DFT results

Calculations on polar orthorhombic (Pca21) ZrO2 with Na on 6.25% of the cation sites and compensating vacancies on 4.69% of the O sites (stress-free, one quasi-random Zr30Na2O61 cell) with r2SCAN+rVV10 yield a mean Born effective charge of Na of 1.15 e, a mean Born effective charge of Zr of 5.28 e and a mean Born effective charge of O of -2.64 e.